Crystal  Symmetry  Case  Method  Remark  Result
Ca2PbSnO6  I4/m  at 6 GPa  r2SCAN meta-GGA  doubtful  hole mass (harmonic mean over directions) 1.347 m_e
CoSnS3  R3c  spins alternating (0001) planes  DFT-LDA  doubtful: it includes the strain energy of another functional's geometry  energy relative to the ferromagnetic start -47.12 meV per Co atom